DFT results

Calculations on a surface Co atom (bonded to 9 Co, and to N of the adsorbate; 0.2 Å above the adsorbate-free surface's top heavy atom) beside intact adsorbed N2 on pristine cobalt (0001) substrate (coverage 1.19 per nm²) with r2SCAN on r2SCAN+rVV10 geometries yield an atoms-in-molecules (AIM) charge on Co in the ground state of 0.11 e, a final-state Bader charge of Co, including the core-hole charge of 0.03 e, an on-site spin magnetic moment μ_s of Co (ground state, no core hole) of 1.49 Bohr magnetons and a local spin moment m_s(Co) with the core hole present of 0.40 Bohr magnetons.